* C6HfSi2Ta3 [P3m1]: HSE06 hybrid DFT density of states within about 0.4 eV of the Fermi energy 0.179 states/eV per atom